First-principles data

rev-vdW-DF2//r2SCAN+rVV10 predicts that the reaction Al-O-H* + Hf(NMe2)4 → Al-O-Hf(NMe2)3* + HNMe2 (next cycle's ligand exchange; following O-H* + AlMe3 → O-AlMe2* + CH4 and then O-AlMe2* + H2O → O-AlMe(OH)* + CH4 and then O-AlMe(OH)* + H2O → O-Al(OH)2* + CH4; the grafted Al is bonded to one O and one OH of the surface) on α-cristobalite SiO2(101) with 4.9 single silanols per nm² (1.63 nm² cell) (remark: not checked against measurements) has an adsorption energy before reaction (negative if bound) of -1.90 eV and a reaction energy (from the separated reactants to the separated products, at the best site found) of -1.65 eV.